crystal, symmetry, case, theory, remark, result
ZrNiSi, P4/nmm, -, r2SCAN+rVV10, -, electronic density of states near the Fermi level (within about 0.4 eV) 0.605 states/eV per atom
Pd4AgO8, C2/m, -, r2SCAN+rVV10, -, electronic density of states near the Fermi level (within about 0.4 eV) 0.524 states/eV per atom
La2Ni4GeSi3, P-4m2, "neutral vacant Si site (Va_Si) (4-fold site), 30 atoms/cell", r2SCAN+rVV10, -, electronic density of states near the Fermi level (within about 0.4 eV) 0.658 states/eV per atom
Sr4Pd5Zn3, P-6m2, -, r2SCAN+SOC, -, electronic density of states near the Fermi level (within about 0.4 eV) 0.365 states/eV per atom
TiTa5Pt2, P-4m2, "neutral vacant Ta site (Va_Ta) (next to 2 Ti), 32 atoms/cell", DFT-PBEsol, -, electronic density of states near the Fermi level (within about 0.4 eV) 0.796 states/eV per atom
LiIrBi2O6, R3, -, r2SCAN+D3(BJ), -, electronic density of states near the Fermi level (within about 0.4 eV) 0.451 states/eV per atom
Sc2Rh5CuB2, P4/mbm, -, DFT-PBEsol, -, electronic density of states near the Fermi level (within about 0.4 eV) 0.490 states/eV per atom
Y2HfN3, P-3m1, "neutral Y-on-Hf antisite defect (Y_Hf), 24 atoms/cell", DFT-PBEsol, -, electronic density of states near the Fermi level (within about 0.4 eV) 0.149 states/eV per atom
PtAgBi6, R-3, "neutral vacant Ag site (Va_Ag), 32 atoms/cell", DFT-HSE06, -, electronic density of states near the Fermi level (within about 0.4 eV) 0.444 states/eV per atom
Ti2InN MAX phase, -, "Ta substitutional on Ti (Ta_Ti), 1/16 substitution", DFT-PBEsol, -, electronic density of states near the Fermi level (within about 0.4 eV) 0.519 states/eV per atom
Mn3Fe4, R3m, "Cr substitutional on Fe (Cr_Fe) (site 3 of 4), dopant: Cr, 6.25%", DFT-r2SCAN, not the ground state; doubtful, electronic density of states near the Fermi level (within about 0.4 eV) 0.872 states/eV per atom; DOS spin polarization near E_F -58.29 %; net spin magnetic moment per cell 82.32 μ_B; highest spin moment of any atom 3.732 μ_B
HfTaFe4, F-43m, "neutral vacant Ta site (Va_Ta), 24 atoms/cell", DFT-HSE06, -, electronic density of states near the Fermi level (within about 0.4 eV) 0.460 states/eV per atom; DOS spin polarization near E_F 4.08 %; highest spin moment of any atom 2.845 μ_B
β-MoB2, R-3m, "Cu substituting for Mo, 1 in 8", AM05, -, electronic density of states near the Fermi level (within about 0.4 eV) 0.299 states/eV per atom
NbPd5Al, P4/mmm, -, DFT-PBEsol, -, electronic density of states near the Fermi level (within about 0.4 eV) 0.486 states/eV per atom
Hf3AlCN, P-3m1, "Si substitutional on C (Si_C), 1/8 substitution", HSE12, "doubtful: the average over energy may be far from the value at the Fermi level itself, and can even change the other way", electronic density of states near the Fermi level (within about 0.4 eV) 0.270 states/eV per atom
Hf2NbMo3, R-3m, -, DFT-PBEsol, -, electronic density of states near the Fermi level (within about 0.4 eV) 0.704 states/eV per atom
A15 V3Sn, -, "Mo substitutional on vanadium (Mo_V), dopant: Mo, 16.7%", AM05, -, electronic density of states near the Fermi level (within about 0.4 eV) 1.196 states/eV per atom
ditantalum silicide, I4/mcm, "K substitutional on Ta (K_Ta), 1/16 substitution", SOGGA11, -, electronic density of states near the Fermi level (within about 0.4 eV) 0.589 states/eV per atom
TaWSe2Te2, P3m1, "neutral vacant Ta site (Va_Ta) (next to 6 Se), 36 atoms/cell", rVV10, "doubtful: the cells may differ in a second way, such as a distortion that only some of them made, so their differences needn't come from the stated change", electronic density of states near the Fermi level (within about 0.4 eV) 0.433 states/eV per atom
Ge8Si5C3, Cm, "P substitutional on Si (P_Si) (site 1 of 5), 1/15 substitution", r2SCAN+SOC, -, electronic density of states near the Fermi level (within about 0.4 eV) 0.144 states/eV per atom
Sr8AuN4, R-3m, "Ba substitutional on Sr (Ba_Sr) (site 1 of 2), 1/16 substitution", DFT-r2SCAN, -, electronic density of states near the Fermi level (within about 0.4 eV) 0.237 states/eV per atom
La2Fe2CSi2, C2/m, -, DFT (LDA), -, electronic density of states near the Fermi level (within about 0.4 eV) 0.538 states/eV per atom
Ca3Ni7Zn2, C2/m, -, DFT-HSE06, -, electronic density of states near the Fermi level (within about 0.4 eV) 0.423 states/eV per atom
L12 Pt3In, -, "Mg substitutional on In (Mg_In), 1/8 substitution", DFT-r2SCAN, -, electronic density of states near the Fermi level (within about 0.4 eV) 0.686 states/eV per atom
Y4BiAs2Se, P2/m, -, optPBE-vdW, -, electronic density of states near the Fermi level (within about 0.4 eV) 0.284 states/eV per atom
Y2IrAl3, P63/mmc, "Sc substitutional on Y (Sc_Y), 1/12 substitution", MS-B86bl, -, electronic density of states near the Fermi level (within about 0.4 eV) 0.520 states/eV per atom
Zr2FeAl3, R-3m, -, DFT-HSE06, "doubtful: the run may have ended in a false, metastable or unconverged electronic or spin state", electronic density of states near the Fermi level (within about 0.4 eV) 0.571 states/eV per atom; DOS spin polarization near E_F 8.52 %; highest spin moment of any atom 3.075 μ_B
Pd16Se7, I-43m, -, DFT-PBEsol, -, electronic density of states near the Fermi level (within about 0.4 eV) 0.579 states/eV per atom
BaSrMn2O5, P4/mmm, "Zn substitutional on Mn (Zn_Mn), 1/8 substitution", DFT-HSE06, not the ground state, electronic density of states near the Fermi level (within about 0.4 eV) 0.095 states/eV per atom; DOS spin polarization near E_F 100 %; net spin magnetic moment per cell 27 μ_B; highest spin moment of any atom 3.496 μ_B
MgSc4In3, Pmma, "neutral vacant Sc site (Va_Sc) (site 1 of 2), 32 atoms/cell", r2SCAN+D3(BJ)-ATM+SOC, -, electronic density of states near the Fermi level (within about 0.4 eV) 0.750 states/eV per atom
Sn5Ge5Si2, Pm, "Sb substituting for Ge (next to 2 Ge and 2 Sn), 1 in 10", DFT (LDA), -, electronic density of states near the Fermi level (within about 0.4 eV) 0.177 states/eV per atom
Au3Ag7Zn, P3, -, r2SCAN+SOC, doubtful, electronic density of states near the Fermi level (within about 0.4 eV) 0.240 states/eV per atom